## amorphous InGaZnO4 (cooled at 270 K/ps), Ga atom (bonded to 5 O at 1.82 to 2.12 Å), defect-free, quenched sample 8
r2SCAN with semicore states results
remark: such values missed their lab check; a learned potential made the glass
⁷¹Ga quadrupole coupling constant (C_Q): 21.8 MHz